Simulation summary

Calculations on InSe(0001) [P-6m2] on top of α-Li3N(10-10) with r2SCAN+rVV10 yield a W_sep of 0.412 J/m2, a shortest nearest-neighbor distance across the interface of 2.54 angstrom and an interface dipole potential step ΔV of 1.55 eV.
Calculations on Pnma CaMnO3(010) on I4/mmm K2HgO2(001) with r2SCAN+rVV10 yield a W_sep of 1.69 J/m2, a shortest nearest-neighbor distance across the interface of 2.04 angstrom and an interface dipole potential step ΔV of 4.91 eV.
With r2SCAN+rVV10, we obtain for Nb(110) in contact with fluorite-type BaF2(110) (remark: this method failed a lab check: a work of adhesion's change between two substrates) a W_sep of 0.530 J/m2, a work of adhesion (limited to the metal's work of cohesion) of 0.535 J/m2 and a Young's contact angle of 142 deg.
Calculations on bcc Na(110) on top of orthorhombic Ti3B4(001) with r2SCAN+rVV10 yield a W_sep of 0.878 J/m2, a shortest nearest-neighbor distance across the interface of 3.39 angstrom and a work function of Na minus that of Ti3B4 of -0.991 eV.
With r2SCAN+rVV10, we obtain for Im-3m Nb(110) on I41/amd ThSiO4(110) (remark: this method failed a lab check: work of separation) a W_sep of 1.71 J/m2.
With r2SCAN+rVV10, we obtain for trigonal MgBe2N2(0001) on top of tetragonal CuInSe2(103) a W_sep of 0.481 J/m2, a shortest nearest-neighbor distance across the interface of 1.97 angstrom and an interface dipole potential step ΔV of -0.600 eV.
Calculations on orthorhombic Sr2PdO3(001) on top of tetragonal Si3Ge(210) [diamond structure (310)], lattice match 2 with r2SCAN+rVV10 yield a W_sep of 1.03 J/m2, a shortest nearest-neighbor distance across the interface of 1.64 angstrom and an interface dipole potential step ΔV of -2.42 eV.
Calculations on B2 YAg(110) on top of cubic TiN(100) with r2SCAN+rVV10 yield a W_sep of 1.85 J/m2, a shortest nearest-neighbor distance across the interface of 2.38 angstrom and a work function of YAg minus that of TiN of 0.630 eV.
With r2SCAN+rVV10, we obtain for P-3m1 MgAl2C2(0001) on P63mc ZnO(0001)B, fit 3 a W_sep of 2.90 J/m2, a shortest nearest-neighbor distance across the interface of 1.81 angstrom and an interface dipole potential step ΔV of -1.77 eV.
Calculations on monoclinic InGa3N4(010) [wurtzite (11-20)] on top of hexagonal InN(10-10) with r2SCAN+rVV10 yield a W_sep of 1.84 J/m2, a shortest nearest-neighbor distance across the interface of 1.57 angstrom and an interface dipole potential step ΔV of -0.0406 eV.
Calculations on tetragonal BaO2(110) on top of ε-GaSe(0001), lattice match 2 with r2SCAN+rVV10 yield a W_sep of 0.318 J/m2, a shortest nearest-neighbor distance across the interface of 3.48 angstrom and an interface dipole potential step ΔV of -0.555 eV.
With r2SCAN+rVV10, we obtain for Fm-3m BaTe(100) on R-3c ScBO3(10-14) a W_sep of 0.703 J/m2, a shortest nearest-neighbor distance across the interface of 2.69 angstrom and an interface dipole potential step ΔV of -0.432 eV.
Calculations on Pmmn CuTe(001) on I-43d Cu15Si4(100) with r2SCAN+rVV10 yield a W_sep of 0.830 J/m2, a shortest nearest-neighbor distance across the interface of 2.53 angstrom and a work function of CuTe minus that of Cu15Si4 of -0.204 eV.
With r2SCAN+rVV10, we obtain for rhombohedral InSe(0001) on top of orthorhombic Ag2BaSnS4(010) a W_sep of 0.215 J/m2, a shortest nearest-neighbor distance across the interface of 3.51 angstrom and an interface dipole potential step ΔV of -0.145 eV.
Calculations on hexagonal Ti3Se4(10-10) on top of bcc W(110) with r2SCAN+rVV10 yield a W_sep of 2.11 J/m2, a shortest nearest-neighbor distance across the interface of 2.54 angstrom and a work function of Ti3Se4 minus that of W of -0.252 eV.
Calculations on I41/amd Sn(100) on Pnma PtGe(001), fit 2 with r2SCAN+rVV10 yield a W_sep of 1.47 J/m2, a shortest nearest-neighbor distance across the interface of 2.71 angstrom and a work function of Sn minus that of PtGe of -0.730 eV.
With r2SCAN+rVV10, we obtain for tetragonal TaO2(100) on top of SnSe(100) [Pnma] (remark: this method failed a lab check: work of separation) a W_sep of 0.208 J/m2.
Calculations on Cmc21 Ge2ON2(110) on Cmc21 Ca3Ti2O7(110) with r2SCAN+rVV10 yield a W_sep of 1.92 J/m2, a shortest nearest-neighbor distance across the interface of 1.80 angstrom and an interface dipole potential step ΔV of 1.00 eV.
Calculations on orthorhombic RuB2(100) on top of fcc Cu(110), lattice match 4 with r2SCAN+rVV10 yield a W_sep of 3.43 J/m2, a shortest nearest-neighbor distance across the interface of 1.99 angstrom and a work function of RuB2 minus that of Cu of 0.633 eV.
With r2SCAN+rVV10, we obtain for cubic MgAg(110) on top of fluorite CaF2(111) (remark: this method failed a lab check: work of separation) a W_sep of 0.503 J/m2.
With r2SCAN+rVV10, we obtain for R-3m Pt3Te4(0001) on I4/mmm Hf3Te2(001) a W_sep of 0.366 J/m2, a shortest nearest-neighbor distance across the interface of 3.54 angstrom and a work function of Pt3Te4 minus that of Hf3Te2 of 0.688 eV.
Calculations on Mo(110) in contact with scheelite-type LiYF4(112) with r2SCAN+rVV10 (remark: this method failed a lab check: a work of adhesion's change between two substrates) yield a W_sep of 0.630 J/m2, a work of adhesion (limited to the metal's work of cohesion) of 0.635 J/m2 and a Young's contact angle of 144 deg.
With r2SCAN+rVV10, we obtain for tetragonal AgGaS2(101) on top of cubic SrTiO3(110) a W_sep of 0.614 J/m2, a shortest nearest-neighbor distance across the interface of 1.86 angstrom and an interface dipole potential step ΔV of 0.821 eV.
With r2SCAN+rVV10, we obtain for β-Zr2N2S(0001) on top of hexagonal WSe2(0001) a W_sep of 0.371 J/m2, a shortest nearest-neighbor distance across the interface of 3.18 angstrom and an interface dipole potential step ΔV of 0.0915 eV.
With r2SCAN+rVV10, we obtain for cubic LuRh2(110) on top of bcc W(110) a W_sep of 4.63 J/m2, a shortest nearest-neighbor distance across the interface of 2.39 angstrom and a work function of LuRh2 minus that of W of -0.615 eV.
With r2SCAN+rVV10, we obtain for tetragonal TiAl3(101) on top of monoclinic Y2SiO5(11-1) (remark: this method failed a lab check: work of separation) a W_sep of 1.45 J/m2.
Calculations on P-1 Ca2V2O7(101) on Pna21 ZnSiN2(010) with r2SCAN+rVV10 yield a W_sep of 1.28 J/m2, a shortest nearest-neighbor distance across the interface of 1.68 angstrom and an interface dipole potential step ΔV of -0.605 eV.
Calculations on monoclinic Ag2SiS3(10-1) on top of hexagonal ZnO(0001)A with r2SCAN+rVV10 yield a W_sep of 1.09 J/m2, a shortest nearest-neighbor distance across the interface of 1.61 angstrom and an interface dipole potential step ΔV of 0.824 eV.
Calculations on P63/mmc Mg(0001) on Fm-3m LaP(100) with r2SCAN+rVV10 (remark: this method failed a lab check: work of separation) yield a W_sep of 0.915 J/m2.
Calculations on fluorite-type HgF2(110) on top of monoclinic Al2O3(100) with r2SCAN+rVV10 yield a W_sep of 1.09 J/m2, a shortest nearest-neighbor distance across the interface of 1.83 angstrom and an interface dipole potential step ΔV of -0.573 eV.
With r2SCAN+rVV10, we obtain for tetragonal TiGa3(101) on top of rhombohedral As(0001) a W_sep of 1.31 J/m2, a shortest nearest-neighbor distance across the interface of 2.44 angstrom and a work function of TiGa3 minus that of As of -0.0219 eV.
With r2SCAN+rVV10, we obtain for trigonal Ho2O2Se(0001) on top of hexagonal Si3N4(0001) a W_sep of 3.54 J/m2, a shortest nearest-neighbor distance across the interface of 1.69 angstrom and an interface dipole potential step ΔV of -1.95 eV.